Computed values

| compound | space group | case | theory | remark | surface formation energy [J/m2] |
|---|---|---|---|---|---|
| BaPt2As2 | I4/mmm | (100) surface, 4.5 Å film | DFT-HSE06 | doubtful: it includes the strain energy of another functional's geometry | 0.86 |
| Ta4W5 (10-10) surface | P-3m1 | 3.9 Å slab | DFT-HSE06 | doubtful: it includes the strain energy of another functional's geometry | 3.53 |